GGA-PBEsol predicts that a trigonal Ga2Cu2ScMg(11-20) slab (P-3m1, trigonal) (4.2 Å film) has an E_surf of 1.4 J/m².
DSH predicts that Cd2HfTiO6 (R3) has a calculated band gap of 5.4 eV.
HLE16 gives a triclinic GaFrSSe(100) slab (P-1, triclinic) (11.1 Å film) an ionization potential of 6.2 eV.
mBEEF gives a cubic SnIrHf(110) slab (F-43m, cubic) (4.5 Å film) (remark: doubtful: it includes the strain energy of another functional's geometry) an E_surf of 1.7 J/m².
HSE predicts that a neutral Ru monovacancy (site 4 of 4) in tetragonal Al5Ru8Ti3 (I4mm, tetragonal) (32-atom cell) has a density of states within about 0.4 eV of the Fermi energy of 0.397 states/eV per atom.
HSE predicts that Ag replacing Rh (site 1 of 5) in tetragonal Rh12Ir3Fe (P4/mmm, tetragonal) (8.33% Ag) has a density of states within about 0.4 eV of the Fermi energy of 0.780 states/eV per atom, a spin polarization around the Fermi energy of -1.79 %, a net μ_spin per cell of 5.708 μ_B and a largest local magnetic moment (spin contribution) of 3.686 μ_B.
r²SCAN predicts that orthorhombic ZrCu3NaTe2S2 (Cmm2, orthorhombic) has a Debye temperature from elastic constants of 224.0 K.
PBEsol+D3(BJ) gives rhombohedral Al4Ga4P7As (R3m, rhombohedral) a calculated maximum bandgap in the neighbourhood of the Fermi energy of 1.025 eV and a calculated gap between the highest occupied and lowest unoccupied levels of 1.025 eV.
HSE gives the (11-20) surface of CaAg2S2 (P-3m1) (6.2 Å film) a mean nearest-neighbour distance of 2.592 angstrom, a slab thickness between the outermost nuclei of 4.354 angstrom and a minimum nearest-neighbour distance of 2.538 angstrom.
N12 gives a neutral Mg monovacancy (site 2 of 3) in monoclinic Sc2Mg3SiO8 (Cm, monoclinic) (28-atom cell) a net μ_spin per cell of 2 μ_B and a largest local magnetic moment (spin contribution) of 0.655 μ_B.
GGA-PBEsol gives C15 Mo2Zr (Fd-3m, cubic) a density of states within about 0.4 eV of the Fermi energy of 0.624 states/eV per atom.
r²SCAN predicts that a cubic SnNiPdZr(110) slab (F-43m, cubic) (4.5 Å film) has an E_surf of 1.4 J/m².
MACE-MPA-0 (machine-learned potential) gives monoclinic In3Pd6Ag3Au2Ni (Cm, monoclinic) a bulk elastic modulus of 99 GPa.
r²SCAN gives Hf replacing Sr in tetragonal YSr4Se5 (I4/m, tetragonal) (1 in 16) a density of states within about 0.4 eV of the Fermi energy of 0.250 states/eV per atom.
r2SCAN+SOC predicts that a neutral N vacancy (next to 3 Hf and 3 Ti) in Ti5Hf2C2N5 (P-1) (28-atom cell) has a density of states within about 0.4 eV of the Fermi energy of 0.336 states/eV per atom.
r²SCAN predicts that an orthorhombic InAg2(001) slab (Cmcm, orthorhombic) (7.2 Å film) (remark: doubtful) has a density of states within about 0.2 eV of the Fermi energy of 0.469 states/eV per atom.
r²SCAN gives Ni replacing Si in rhombohedral SiTe (R-3m, rhombohedral) (1 in 14) (remark: doubtful: it includes the strain energy of another functional's geometry) an energy of substitution of 0.1 eV.
HSE gives tetragonal TlHBr2 (I4/mcm, tetragonal) an electron effective mass m* of 0.32 m0.
r²SCAN predicts that Cu2ICl (P-4m2) has an average volume per atom of 23 Å³/atom.
PET-OMat-S (machine-learned potential) gives tetragonal Rh5V4 (I4/mmm, tetragonal) an average volume per atom of 14 Å³/atom.
GGA-PBEsol gives Cl replacing S (next to 3 Cu and 1 Si) in monoclinic Cu2SiS3 (Cm, monoclinic) (1 in 18) a net μ_spin per cell of 0.999 μ_B and a largest local magnetic moment (spin contribution) of 0.180 μ_B.
GGA-PBEsol gives tetragonal AgNi2Sc (P4/mmm, tetragonal) a density of states within about 0.4 eV of the Fermi energy of 0.423 states/eV per atom, a G_Hill of 63.76 GPa, a Young's modulus (Voigt–Reuss–Hill average) of 167.1 GPa, an elastic modulus C11 of 222.2 GPa, an elastic modulus C12 of 93.20 GPa and an elastic modulus C13 of 120.6 GPa.
HSE gives an orthorhombic TlI3(010) slab (Pnma, orthorhombic) (12.4 Å film) an ionization potential of 6.6 eV.
HSE gives Pd substituting for Ir (next to 12 Ir) in RuIr3 (P-6m2) (1 in 27) a density of states within about 0.4 eV of the Fermi energy of 0.813 states/eV per atom.
OFR2 gives a neutral As interstitial in orthorhombic Ga3AsSb2 (Pmm2, orthorhombic) (24-atom cell, from the pure elements) (remark: doubtful: it includes the strain energy of another functional's geometry) a defect formation enthalpy ΔH_f of 2.1 eV.
r²SCAN predicts that Mg2VO4 (Fd-3m) has a spin polarization around the Fermi energy of 99.87 % and a largest local magnetic moment (spin contribution) of 0.813 μ_B.
HSE gives Y replacing W (6-fold site) in triclinic W2La2O9 (P-1, triclinic) (1 in 4) an energy of substitution of 4.6 eV.
HSE gives a (100) film of Rh4NiZn (about 13 Å thick (on the ordered crystal's own axes), with Co for the outermost Ni) a density of states within about 0.2 eV of the Fermi energy of 0.469 states/eV per atom, a spin polarization around the Fermi energy of -33.58 % and a largest local magnetic moment (spin contribution) of 2.482 μ_B.
HSE predicts that tetragonal SnGe4C2Si (I-4, tetragonal) has a crystallographic density D_x of 5.544 g cm⁻³, a mean nearest-neighbour distance of 2.144 angstrom, an a-axis lattice constant of 5.253 angstrom, a unit-cell parameter c of 10.02 angstrom, a mean nearest-neighbour (NN) distance of germanium for a coordination number of 4 of 2.263 angstrom and a mean nearest-neighbour (NN) distance of carbon for a coordination number of 4 of 2.040 angstrom.
HSE06+D3 predicts that a freestanding sheet of monoclinic Ga6Te5Se (Cm, monoclinic) (1 layer) has a mean nearest-neighbour distance of 2.532 angstrom, a vertical height h between the lowest and highest atoms of 5.255 angstrom, an a-axis lattice constant of 4.031 angstrom and a length of lattice vector b of 23.34 angstrom.
r²SCAN gives Se replacing P (next to 3 Pd) in hexagonal PdPtLa2P2 (P-6m2, hexagonal) (1 in 8) an energy of substitution of -0.1 eV.
AM05 gives the (10-10) surface of rhombohedral BaBiO3 (R-3) (7.1 Å film) an electron affinity of 3.7 eV.